zinc-blende InP (F-43m), interstitial As by r²SCAN+rVV10 with HSE06 band edges (remark: a lower state may be missing; a charge may not be stable; the guest may have taken a host atom's site) → (+1/+2) defect level above the top of the valence band 0.26 eV, (+1/+2) defect level below the bottom of the conduction band 1.16 eV
free-standing (011) slab of monoclinic (P21/c) HfO2 with 8 cation layers, 37 Å² surface cell, 3 × (one O swapped for 2 F) on each of the top and bottom faces by r²SCAN+rVV10 (remark: not checked against measurements) → cation layer 1–2 spacing change vs. bulk (layer 1 at surface, avg. of both sides) 11.4 %, cation layer 2–3 spacing change vs. bulk (layer 1 at surface, avg. of both sides) -3.4 %, cation layer 3–4 spacing change vs. bulk (layer 1 at surface, avg. of both sides) 0.8 %, cation layer 4–5 spacing change vs. bulk (layer 1 at surface, avg. of both sides) -0.7 %
m-ZrO2, C_O defect, defect charge +3, O site with CN = 3, C1 point symmetry by r2SCAN → average C–O bond length over 2 bonds to the defect C 1.391 angstrom, total spin magnetic moment 1 μB
gaseous RuO2F⁺, triplet, cation of: fluorodioxoruthenium by ωB97X-D3(BJ) (remark: a ground state's spin is unsure) → maximum Hirshfeld spin population on a single O atom 0.53, Hirshfeld spin population on the F atom 0.17